DFT results

PET-OMAD-S (machine-learned potential) run on CaIn2CdCl6 (space group R3, #146) (remark: without LO-TO splitting) finished: highest-frequency Γ mode without LO–TO splitting = 266 cm-1
r²SCAN+D3(BJ) run on tetragonal CHN (space group I4mm), at 1 GPa finished: computed electronic band gap = 6.78 eV
HSE06+D3 run on C2H6Se6 (space group P21/c, #14), -0.5% uniaxial strain parallel to [010] finished: a = 9.365 Å, b-axis length = 4.314 Å, c-axis lattice parameter = 15.41 Å, density = 2.905 g/cm³, mean nearest-neighbour distance = 1.517 Å, minimum first-shell coordination distance d_min of C = 1.461 Å
EAM (force field) run on Co5Mo3 (space group P4/mmm, #123) (remark: not the ground state; doubtful: it relaxed to a cell whose proportions differ from the given one's by over 8%) finished: stiffness matrix element C44 = 100.6 GPa, isotropic Poisson ratio (VRH) = 0.333
HSE06 hybrid DFT run on YCdAsO (space group P4/nmm, #129) finished: E_f = -1.88 eV per atom
HSE06+D3 run on C8H6O2 (space group P21/c, #14) finished: computed smallest direct gap = 3.843 eV
r²SCAN0 run on Rb3ReO4 (space group Imm2, #44) finished: computed electronic band gap = 4.08 eV
mBEEF run on BaRhIrSn2 (space group I-4m2, #119), biaxially strained by -1.2% in the (100) plane finished: density of electronic states g(E) within roughly 0.2 eV on either side of the Fermi level = 0.365 states/eV per atom